Calculated properties

We ran DFT-HSE06 on neutral antisite germanium on the titanium sublattice in TiNi₆Ge (P4/mmm) (32-atom supercell, referenced to the pure elements) (remark: doubtful: it includes the strain energy of another functional's geometry) and found that its defect formation energy is 0.9 eV. We ran r²SCAN+D3(BJ) on nitrogen on the oxygen site in HfZr₃O (R3̄m) (1 in every 7 substituted) and found that its substitution energy is 1.8 eV. We ran HSE06+D3(BJ) on a neutral S vacancy (site 2 of 5) in Hf2Zr2TaS10 (P-3m1) (45-atom cell) and found that its density of states within about 0.4 eV of the Fermi level is 0.150 states/eV per atom. When La4PtNi2Pd (Pmm2) is calculated with DFT-r2SCAN, the transverse speed of sound in a polycrystal is 1.397 km/s and the elastic Debye temperature is 162.6 K.